Simulation summary

Crystal; Symmetry; Functional; Refractive index at long wavelengths; Electronic permittivity; Refractive index at 589 nm; Birefringence at long wavelengths; Birefringence at 589 nm; Abbe number
FrCeS2; P63/mmc; r²SCAN+rVV10 shifted to the HSE06 gap; 2.04; 4.16; 2.10; 0.061; 0.073; 21